{"formula": "rhombohedral Li2IrReO6", "sg": "R3", "case": "substitutional Mo on the Re site (Mo_{Re}), 1-in-4 replacement", "xc": "PBEsol", "remark": "doubtful", "ΔE_sub [eV]": -1.4}
{"formula": "B2 AlNi", "case": "substitutional Zn on the Al site (Zn_{Al}), 1-in-16 replacement", "xc": "PBEsol", "ΔE_sub [eV]": 0.8}